Calculated properties

Compound  Space group  System  Method  Frequency below which heat is carried (50%) [cm-1]  Frequency below which heat is carried (90%) [cm-1]
NaCrSeS  R3m  T = 300 K  DFT-r2SCAN  89  159